Simulation summary

## Cd1 K2 O4 Pb1 in P2/m, monoclinic, neutral K monovacancy (site 2 of 2), calculated in a cell of 32 atoms
r2SCAN meta-GGA results
net spin moment of the cell: 1 μB
largest spin moment on one atom: 0.127 μB

## Au2 Pt7 Sr3 in C2/m, monoclinic
r2SCAN meta-GGA results
density of states within about 0.4 eV of the Fermi level: 0.490 states/eV per atom

## NiBF5 in C2/c, Cl substituting for F (site 1 of 3), 1 in 20
DFT-LDA results
remark: not the ground state; doubtful
calculated widest gap near the Fermi level: 2.780 eV

## ScTe4 in P4/mcc
WC results
remark: doubtful: it includes the strain energy of another functional's geometry
formation energy: -0.6 eV per atom

## I6 In1 Na2 Y1 in R3, rhombohedral, substitutional Hg impurity at the Na site (site 2 of 2), 1/6 substitution
r2SCAN meta-GGA results
net spin moment of the cell: 1 μB
largest spin moment on one atom: 0.416 μB

## In in P4₁32, cubic, (001) surface, 6.0 Å thick
SevenNet-l3i5 (machine-learned potential) results
surface energy: 0.3 J/m²
lab value: In (I4/mmm): mean surface energy = 0.674 J/m² (high temperature, near melting point)

## HfNb6Mo2, (001) film, about 9 Å thick (on the ordered crystal's own axes)
DFT-LDA results
work function: 3.3 eV

## K1 La1 S4 Si1 in P2₁, monoclinic, neutral antisite K on the La sublattice, calculated in a cell of 28 atoms
r2SCAN meta-GGA results
mean outward shift of the defect site's first shell of neighbours: 0.201 Å
largest shift of a host atom: 0.418 Å

## C1 Mg1 Ti2 in R3m, rhombohedral, (11-20) surface, 4.6 Å thick
r2SCAN meta-GGA results
density of states within about 0.2 eV of the Fermi level: 0.924 states/eV per atom

## Bi1 Cu2 La1 O2 Te2 in P4mm, tetragonal, neutral Te monovacancy (site 2 of 2), 32-atom cell, chemical potentials of the pure elements
r2SCAN meta-GGA results
formation energy: 2.7 eV

## Cr1 Cs2 F6 Rb1 in Fm-3m, cubic
vdW-DF results
remark: doubtful: it includes the strain energy of another functional's geometry
energy of mixing from Rb3CrF6 and Cs3CrF6 in the Fm-3m structure: -32.99 meV/atom

## Ga1 Rh1 Zn2 in P6₃/mmc, hexagonal, (0001) surface, 4.0 Å thick
DFT-LDA results
remark: doubtful: it includes the strain energy of another functional's geometry
surface energy: 1.4 J/m²

## MnFe3Co in Cmmm, (100) surface, 7.9 Å film
PET-OMat-S (machine-learned potential) results
surface energy: 2.4 J/m²

## S2 Sn1 in R-3m, rhombohedral, 2D sheet, 2 ML
TASK results
electron effective mass: 0.39 electron masses

## Mo10 Ta1 in C2/m, monoclinic, (100) surface, 16.8 Å thick
DFT (PBEsol) results
surface energy: 3.6 J/m²

## Ca2 Mn1 O4 in Pbam, orthorhombic, (010) surface, 9.2 Å thick
r2SCAN meta-GGA results
ionization energy: 4.5 eV

## In1 Pt4 Sr2 Zn3 in P-4m2, tetragonal, substitutional Tl impurity at the In site, 1/4 substitution
r2SCAN meta-GGA results
substitution energy: 0.9 eV

## Al1 In4 Sb5 in I-4m2, tetragonal
BEEF-vdW results
remark: doubtful: it includes the strain energy of another functional's geometry
formation energy: -0.1 eV per atom

## Cd3 Mg1 S3 Se1 in Pm, monoclinic, substitutional P impurity at the S site (site 3 of 3), 1/12 substitution
HSE06 hybrid DFT results
calculated widest gap near the Fermi level: 1.991 eV
calculated gap between filled and empty levels: 0.000 eV

## Al4 Co2 Cu1 Ni1 in P4mm, tetragonal, substitutional Mn impurity at the Ni site, 1/4 substitution
DFT (PBEsol) results
substitution energy: 1.0 eV

## Al1 Cs1 Te2 in I4/mcm, tetragonal, (100) surface, 13.5 Å thick
HSE06 hybrid DFT results
calculated smallest direct gap: 2.983 eV

## cubic perovskite SrFeO₃, substitutional K impurity at the Sr site, 1/8 substitution
r2SCAN meta-GGA results
density of states within about 0.4 eV of the Fermi level: 0.148 states/eV per atom
spin polarisation near the Fermi level: 3.84 %
largest spin moment on one atom: 3.233 μB

## Cl4 K2 O2 Os1 in I4/mmm, tetragonal, (101) surface, 10.8 Å thick
SevenNet-l3i5 (machine-learned potential) results
surface energy: 0.0 J/m²

## chalcopyrite-type ZnSiP₂
r2SCAN0 results
calculated widest gap near the Fermi level: 2.815 eV
calculated gap between filled and empty levels: 2.815 eV
lab value: band gap = 2.1 eV (chalcopyrite)